Task: estimate the DFT (r2SCAN) result for fcc Cu(110) with one adsorbed Cu atom per cell (108 Å² surface cell).
Answer: mean Cu-Cu bond length between added atoms and the substrate 2.43 Å

Q: What does r²SCAN on r²SCAN+rVV10 geometries give for intact adsorbed SiMe3(NMe2) on pristine (0001) facet of α-phase Al₂O₃ (coverage 0.73 per nm²)?
A: The shift of the vacuum level by the adsorbate (relative to the adsorbate-free surface) is -0.67 eV.